First-principles data

When Re on Al's site in α-AlF3 (space group R-3c) is calculated with HSE06 (remark: this charge state isn't settled), the distance from the Re atom to its nearest neighbour, F (charge +3) is 1.80 Å, the displacement of the Re atom from the lattice site (charge +3) is 0.00 Å, the distance from the Re atom to its nearest neighbour, F (charge +2) is 1.87 Å, the displacement of the Re atom from the lattice site (charge +2) is 0.01 Å, the distance from the Re atom to its nearest neighbour, F (charge +1) is 1.93 Å and the displacement of the Re atom from the lattice site (charge +1) is 0.00 Å.